formula & symmetry & case & experimental value & theory & remark & result \\
\hline
orthorhombic CoNiGeSi & Pmn2$_{1}$, no. 31 & - & - & MACE-MPA-0 (machine-learned potential) & - & average volume per atom 13 Å³/atom \\
(11$\bar{2}$0) CuPt-ordered Ga$_{2}$AsSb surface & R3m, no. 160 & t$_{film}$ = 4.2 Å & - & PBE & doubtful: it includes the strain energy of another functional's geometry & E$_{surf}$ 0.4 J m-2 \\
tetragonal manganese(II) sulfide & I$\bar{4}$m2, no. 119 & neutral native S interstitial, 32-atom host supercell & - & r2SCAN+rVV10 & - & M$_{tot}$ per cell 0.000 μB; largest local magnetic moment (spin contribution) 4.184 μB \\
(100) orthorhombic Ga$_{2}$AlNAs$_{2}$ surface & Imm2, no. 44 & t$_{film}$ = 3.7 Å & - & PBEsol & - & E$_{vac}$ − E$_{CBM}$ 4.4 eV \\
(11$\bar{2}$0) rhombohedral TaGe$_{2}$Sb surface & R3m, no. 160 & t$_{film}$ = 7.3 Å & - & PET-MAD-S 1.6 (machine-learned potential) & - & E$_{surf}$ 0.8 J m-2 \\
(100) monoclinic Pd$_{2}$GeSi surface & P2$_{1}$, no. 4 & t$_{film}$ = 9.9 Å & - & PBEsol & - & calculated energy gap 0.0 eV \\
NbO2 & C2/m & (001) surface, 18.9 Å film & - & PBE & doubtful: it includes the strain energy of another functional's geometry & E$_{surf}$ 0.9 J m-2 \\
Lu2Si2O7 & C2/m & (110) surface, 16.0 Å film & - & PBE & - & average nearest-neighbor distance 1.744 angstrom; film thickness (nucleus to nucleus) 14.97 angstrom; smallest interatomic separation 1.627 angstrom \\
(001) cubic V$_{4}$GaS$_{8}$ surface & - & t$_{film}$ = 9.6 Å & - & PET-OMat-S (machine-learned potential) & - & E$_{surf}$ 0.3 J m-2 \\
ZrTaSe$_{4}$ & - & two-dimensional crystal & - & PBEsol & - & WF 4.9 eV \\
trigonal WMoS$_{2}$Se$_{2}$ & P$\bar{3}$m1, no. 164 & W-site Nb, substituted fraction x = 1/6 & - & r2SCAN+D3(BJ) & - & calculated E$_{gap}$ (HOMO-LUMO) 0.000 eV \\
(11$\bar{2}$0) trigonal Si$_{3}$C$_{2}$Sn surface & P3m1, no. 156 & t$_{film}$ = 7.0 Å & - & PBE & - & average nearest-neighbor distance 1.957 angstrom; film thickness (nucleus to nucleus) 6.672 angstrom; smallest interatomic separation 1.340 angstrom \\
TaNbAsP & Cm & neutral As-on-Nb antisite (next to 2 As and 4 P), 36-atom cell & - & PBEsol & doubtful: the moment doesn't fit the electron count, so bands are partly filled on this k-mesh & calculated E$_{gap}$ (HOMO-LUMO) 0.000 eV \\
cubic iron & Fm$\bar{3}$m, no. 225 & - & - & PBEsol & doubtful & near-Fermi-level density of states (DOS, window half-width ≈ 0.2 eV) 1.628 states/eV per atom; average band velocity magnitude at E$_{F}$ 3.740 10⁵ m/s \\
cubic Cs$_{2}$CaHgF$_{6}$ & Fm$\bar{3}$m, no. 225 & - & - & PBE & - & electron effective mass m* 0.72 m_e \\
monoclinic HfO2 & P21/c & (001) surface, 10.3 Å film & HfO2 (phase not stated): electron affinity 2.5 eV & PBE & - & E$_{vac}$ − E$_{CBM}$ 3.3 eV \\
graphite (C) & P63/mmc & neutral C vacancy (site 1 of 2), 36-atom cell & - & rev-vdW-DF2 & - & average outward displacement of the defect's nearest neighbors 0.043 angstrom; maximum atomic displacement in the host lattice 0.043 angstrom \\
Cd3TeSSe & Cm & - & - & SevenNet-l3i5 (machine-learned potential) & - & polycrystalline shear modulus in the Voigt-Reuss-Hill approximation 13.04 GPa; Young's modulus E in the Hill approximation 35.52 GPa; max. Γ phonon freq. (computed cell) 242.9 cm^-1; ΔE$_{mix}$ vs. Cm Cd$_{3}$S$_{2}$Se and Cm Cd$_{3}$Te$_{2}$Se 11.43 meV atom⁻¹; polycrystalline Poisson's ratio ν (Hill average) 0.362; polycrystalline longitudinal elastic wave velocity v$_{l}$ 3.398 km/s \\
(010) monoclinic Ge$_{2}$BiSbTe$_{5}$ surface & Cm, no. 8 & t$_{film}$ = 6.1 Å & - & PBEsol & - & E$_{vac}$ − E$_{CBM}$ 3.8 eV \\
monoclinic manganese phosphorus trisulfide & C2/m, no. 12 & neutral interstitial H atom, 30-atom host supercell & undoped MnPS3 (monoclinic, C2/m): band gap 3.0 eV & HSE06 & - & calculated maximum gap around the Fermi energy 2.009 eV; calculated E$_{gap}$ (HOMO-LUMO) 0.000 eV \\
(110) cubic niobium surface & Im$\bar{3}$m, no. 229 & t$_{film}$ = 6.9 Å & - & LDA & - & near-Fermi-level density of states (DOS, window half-width ≈ 0.2 eV) 1.270 states/eV per atom \\
Li6LaYBi4 & P2/m & Ge substituting for Bi (next to 2 La, 7 Li and 1 Y), 1 in 8 & - & PBEsol & doubtful: it includes the strain energy of another functional's geometry & ΔE$_{sub}$ 0.8 eV \\
(110) tetragonal CoNi$_{2}$Cu surface & P4mm, no. 99 & t$_{film}$ = 5.3 Å & - & PBE & - & near-Fermi-level density of states (DOS, window half-width ≈ 0.2 eV) 1.459 states/eV per atom; spin polarization near E$_{F}$ -74.33 %; largest local magnetic moment (spin contribution) 1.879 μB \\
titanium tribromide & - & Br-site Te in a sheet, dopant: Te, 4.17% & - & PBE & - & geometric thickness (center to center of the outermost atoms) 3.503 angstrom; average of the 2 shortest interatomic distances from the doping site 2.632 angstrom; per-atom area change ΔA/A$_{0}$ 0.507 % \\
rhombohedral ScGaN$_{2}$ & R$\bar{3}$m, no. 166 & N-site Si, substituted fraction x = 1/14 & - & PBEsol & doubtful & M$_{tot}$ per cell 0.312 μB; largest local magnetic moment (spin contribution) 0.045 μB \\
monoclinic BaNi$_{2}$As$_{2}$ & C2/m, no. 12 & - & - & PBEsol & - & smallest interatomic separation 2.322 angstrom \\
orthorhombic NbPS & Immm, no. 71 & - & - & r²SCAN & - & near-Fermi-level density of states (DOS, window half-width ≈ 0.2 eV) 0.536 states/eV per atom \\
(001) B27-titanium monoboride surface & - & t$_{film}$ = 9.1 Å & - & PBEsol & - & E$_{surf}$ 3.4 J m-2 \\
monoclinic Si$_{6}$GeC$_{3}$Sn$_{2}$ & Cm, no. 8 & - & - & rev-vdW-DF2 & doubtful & near-Fermi-level density of states (DOS, window half-width ≈ 0.4 eV) 0.110 states/eV per atom \\
tetragonal perovskite BTO & - & neutral missing O atom (next to 1 Ti), 30-atom host supercell & - & revPBE & - & M$_{tot}$ per cell 1.925 μB; largest local magnetic moment (spin contribution) 0.379 μB \\
cubic cobalt & Fd$\bar{3}$m, no. 227 & - & Co (phase not stated): ordered moment 1.71 μB (for Co, net of 3d and 4s parts, neutron diffraction) & PBEsol & - & near-Fermi-level density of states (DOS, window half-width ≈ 0.2 eV) 1.167 states/eV per atom; spin polarization near E$_{F}$ -71.04 %; largest local magnetic moment (spin contribution) 1.822 μB \\
(11$\bar{2}$0) rhombohedral Hg$_{2}$AsI surface & R3m, no. 160 & t$_{film}$ = 6.8 Å & - & PBEsol & - & E$_{vac}$ − E$_{CBM}$ 3.9 eV \\